Calculations on Nb5Au (C2/m) with r²SCAN yield a volume per atom of 18 Å3/atom. With PET-OMAD-S (machine-learned potential), we obtain for PbB2ZrO6 (R-3) (at 8 GPa) a volume per atom of 11 Å3/atom.